Simulation summary

Er₂HfS₅ [Pbam, No. 55] by r2SCAN+rVV10 -> cell volume per atom 20.2 Å^3/atom
CsBaBi [Pnma, No. 62] by DFT (r2SCAN) -> cell volume per atom 50.9 Å^3/atom